First-principles data

* GeNa$_4$O$_5$SSi (Cm, #8): PBEsol0 calculated bandgap 4.88 eV